Simulation summary

Formula	Space group	Case	Theory	Result
ordered Sc4.5Al1.5N (0001) surface	P-3m1	-	r²SCAN	WF 3.8 eV
ordered Mg0.5Zn0.5Se	Pmn2_1	-	r²SCAN+rVV10	theoretical density 4.25 g/cm^3; ΔE vs. competing phases 25 meV/atom; cohesive energy (E_coh) 3.35 eV atom⁻¹
Mg2MnO6W	R3	-	r²SCAN+U+rVV10	bulk modulus 153 GPa
AgIn5Te8	P-42m	-	DD-r²SCANH with spin-orbit coupling	lowest direct band-to-band transition energy minus band gap in DD-r2SCANH 0.00 eV
Ga11NO15 (01-1) surface	P1	-	r²SCAN	E_surf 1.1 J/m2
Ag3RbTb2Te5 (021) surface	Cmcm	-	r²SCAN+rVV10	E_surf 0.5 J/m2
AsNiRh (101) surface	Pnma	spin polarisation off	r²SCAN	WF 4.9 eV
As2CdGeK	P-1	-	r²SCAN	bulk modulus 26 GPa